formula; space group; system; method; remark; E_surf [J m⁻²]
orthorhombic Sr3As4(010); Fdd2; t_film = 13.3 Å; PBE+D3; doubtful: it includes the strain energy of another functional's geometry; 0.67